compound  space group  case  functional  remark  result
bimolecular gas-phase insertion step SiCl2 + SiHCl3 → SiHCl2SiCl3  -  -  r²SCAN-D4//ωB97X-D3(BJ)  -  reaction enthalpy at 298 K -148.5 kJ/mol
reaction Rh(cod)(Cp)* → Rh(cod)* + (Cp)* on Rh(111) precovered with 10.2 H per nm²  -  1.57 nm² cell, cod: 1,5-cyclooctadiene  rev-vdW-DF2  this method missed its lab check on clean surfaces' barriers; the clean surface's value is doubtful; the saddle is mainly another motion than the bond's breaking  energy of the transition state less that on the clean surface, both relative to the gas 0.45 eV
gas-phase dissociative ionization e⁻ + InMe(OH) → InMe + OH⁺ + 2 e⁻  -  -  r²SCAN-D4//ωB97X-D3(BJ)  not checked against measurements  thermochemical threshold energy at 0 K 15.58 eV
intermetallic Au3Cd  Pm-3m, #221  r2SCAN structure  r²SCAN + spin-orbit coupling  -  product ρλ of resistivity and mean free path (constant mean free path) 9.06 ×10⁻¹⁶ Ω m²
layered hexagonal (held flat) Al0.83Sc0.17N with La on 16.7% of the cation sites  -  stress-free, one quasi-random Al32Sc8La8N48 cell  HSE06 on r²SCAN+rVV10 geometries  this method missed its lab check  calculated band gap (counting any defect levels) 2.39 eV
indium nitride  -  As_In, charge +2  r2SCAN  -  on-site force constant of As (softest direction) 26.5 eV/Å²; on-site force constant of As (intermediate direction) 26.7 eV/Å²; on-site force constant of As (stiffest direction) 26.7 eV/Å²
silver  -  Ni_Ag  PBEsol  this method missed its lab check  change in formation energy at a hydrostatic volume change of -1.5% -73 meV; change in formation energy at a hydrostatic volume change of +1.5% 69 meV; change in formation energy at -2% biaxial strain in the (111) plane -99 meV; change in formation energy at +2% biaxial strain in the (111) plane 115 meV; change in formation energy at -1% strain under uniaxial stress along [100] -7 meV; change in formation energy at +1% strain under uniaxial stress along [100] 8 meV
pristine monoclinic HfO2(-111)  -  F atom (in F5Mo; bonded to Mo; one of 2 alike) of the adsorbed product of the step MoF6 → MoF5* + F*, coverage 0.76 per nm²  r²SCAN+rVV10  the product may have lower forms  bond length F-Mo 1.85 Å; height above the adsorbate-free surface's top heavy atom 2.8 Å
[Si(C2H4NO2)2(OH)4]²⁻ in aqueous solution  -  octahedral, singlet, ligand bound by 2 amine N; ligand, in any protonation state: glycinate  ωB97M-V/SMD//B3LYP-D4 with no outer waters  -  HOMO energy -9.454 eV; LUMO energy (may be a diffuse state) 0.862 eV; continuum solvation energy -821.3 kJ/mol; dipole moment (about the center of mass) 18.29 D
amorphous SiO2 with 4.1 OH/nm²  -  reaction O-H* + MoO2Cl2 → O-MoO2Cl* + HCl at a full inhibitor layer of butyltrihydroxysilane (bound by Si(nBu)(OH)3 + H* → SiC4H11O2* + H2O; 2.8 per nm²), 1.45 nm² cell  rev-vdW-DF2//r²SCAN+rVV10  not checked against measurements; one patch of a glass that a learned potential made; the separated products may be too high; the slab has a lower form  reaction energy (from the separated reactants to the separated products) 0.47 eV
the reaction cyclo[CH(SiCl)CHCHCHCH]* → cyclo[CH(Si)CHCHCHCH]* + Cl* on Ni/Si-terminated NiSi(111)  -  -  harmonic transition-state theory on RPBE//rev-vdW-DF2  -  log10 of the forward rate constant in s⁻¹ (200 °C) 8.1; log10 of the forward rate constant in s⁻¹ (300 °C) 9.0; log10 of the forward rate constant in s⁻¹ (400 °C) 9.6; log10 of the backward rate constant in s⁻¹ (300 °C, per site at unit coverages) 2.5
F/ML-MoS2 at 5.7 F per nm²  -  reaction F(g) → F(surface), 1.40 nm² cell  HSE06//r²SCAN+rVV10  not checked against measurements; a rebuilt layer, which a real surface needn't reach  mean reaction energy (from zero up to this coverage) -2.38 eV
amorphous In-Ga-Zn oxide (In:Ga:Zn = 5:1:3)  -  O atom (bonded to 3 In and 1 Zn; 3.40 Å from the defect) at an O vacancy holding one H (charge -1; as H on metal; the missing O was bonded to 1 Ga and 2 Zn; nearest metals In at 1.6 Å, In at 1.8 Å, Zn at 1.9 Å, Zn at 3.5 Å and In at 3.6 Å)  HSE06 on r²SCAN geometries  such values missed their lab check; a learned potential made the glass; it may ionize in a larger cell; metals trap two of the electrons, and in HSE06 such forms are almost never as stable as charge +1  quadrupole coupling C_Q of ¹⁷O 1.80 MHz
structural model 3 of SiO2 on (001)-oriented Si  -  interstitial H (charge +1; 0.5 Å into the amorphous SiO2 from the interface; nearest its centre are H at 0.0 Å, Si at 1.5 Å and O at 2.4 Å) in a stack  PBEsol on HSE06 geometries  atoms' shifts narrowly missed their lab check; one small model of the interface; includes a wider rearrangement of the stack  initial-state O 1s binding-energy shift caused by the defect (one atom 3.7 Å from the defect's centre) 0.24 eV
P21/c-Hf0.25Zr0.75O2  -  stress-free, one quasi-random Zr24Hf8O64 cell  r²SCAN+rVV10  not checked against measurements  mean optical permittivity 4.82
initially clean Al(110) after adsorption of 2.2 H atoms per nm²  -  removal of one surface atom as AlH(g), 0.90 nm² cell  r²SCAN+rVV10  not checked against measurements; an upper bound  removal energy (at the easiest site found, with any ligands taken from the surface) 3.11 eV